First-principles data

| compound | system | theory | remark | reaction energy for cluster(N) → cluster(N−1) + isolated adatom, all adsorbed [eV] |
|---|---|---|---|---|
| adsorbed zinc cluster of 5 atoms on clean NiAl(110) | lowest form found, unreacted with the surface | RPBE | the same calculation in r2SCAN+rVV10 missed its lab check; a larger cell may hold a lower, longer shape; the flat form isn't level | 0.41 |
| adsorbed magnesium cluster of 5 atoms on clean ZrN(100) | lowest form found, unreacted with the surface | RPBE | the same calculation in r2SCAN+rVV10 missed its lab check; a larger cell may hold a lower, longer shape; the program warned about an electronic state | 0.55 |
| a 3-atom Bi cluster on β-Si3N4(10-10) with 4.5 NH2 and 4.5 NH per nm² | lowest form found, unreacted with the surface | rev-vdW-DF2 | the same calculation in r2SCAN+rVV10 missed its lab check; may include a change of the surface itself | 2.27 |